Simulation summary

When KRbCrF6 [F-43m] is calculated with PBE+U, the largest spin moment on one atom is 2.057 μB. We ran HSE06@PBE on rock-salt AgCl [Fm3̄m, no. 225] and found that its calculated band gap is 2.3 eV. Experiment gives it a band gap of 3.2 eV (indirect).